Simulation summary

crystal	system	functional	remark	result
otherwise H-covered Si(110)	band of the Si-H stretch of SiH3 bonded to Si (one mode per cell) at the reacting site before the step SiH3* → SiH* + H2(g) (at two bonded surface atoms (Si-SiH3 and Si-H)), 1.3 nm² cell	r²SCAN+rVV10	-	harm. freq. 2242 1/cm; band position with Morse anharmonic correction 2165 1/cm; vibrational wavenumber in the harmonic approximation with hydrogen exchanged for deuterium 1616 1/cm
α-quartz silica	N on the O site neighboring an interstitial F atom, charge -1, C1 symmetry, local vibrational mode: the only one, an asymmetric Si-N-Si stretch, in a phonon gap	RPBE at r²SCAN's lattice	its lab check passed, but had no case like this	harm. freq. 991 1/cm